V3TaSi3Ge [Pm, #6] | PBEsol | average of the 12 shortest interatomic distances from the V site 2.706 Å
Ti3VNi2Al6 [P2/m] | PBEsol | average of the 12 shortest interatomic distances from the V site 2.743 Å